Simulation summary

Compound & Space group & Method & Remark & Result \\
\hline
Be2Fe(PO4)2 & P-3 & r2SCAN+U & the magnetic order is undecided & maximum on-site magnetic moment 3.56 μ_B; magnetisation μ0M 0.35 T; E(lowest non-FM order) − E(FM) 0.0 meV per magnetic atom \\
LuPd2Ga & Fm-3m & GGA-PBE & - & formation energy per atom -0.81 eV atom⁻¹ \\
lithium nickel niobium oxide (Li3Ni2Nb3O12) & R3, no. 146 & r²SCAN & - & ρ 5.03 g/cm3; formation energy with respect to competing phases 94 meV atom⁻¹; cohesive energy Ec 5.65 eV atom⁻¹ \\
beryllium boride (BeB6) & Fm-3m, no. 225 & GGA-PBE & - & magnetization M 0.00 μ_B/atom \\
ZnLaSbO & P4/nmm, no. 129 & GGA-PBE & - & ρ 6.53 g/cm3; formation energy with respect to competing phases -53 meV atom⁻¹; cohesive energy Ec 4.54 eV atom⁻¹; Fermi-level density of states 0.024 per eV per atom \\
titanium tantalum phosphide (TiTaP) & P-62m, no. 189 & r²SCAN & - & cell volume per atom 14.8 A^3/atom \\
Ba2SiO3S & R-3m, no. 166 & GGA-PBE & - & cell volume per atom 22.7 A^3/atom \\
LiBeH3 & C2/c & DD-RSH-CAM & - & computed energy by which the lowest direct gap exceeds the band gap with the DD-RSH-CAM functional 0.55 eV \\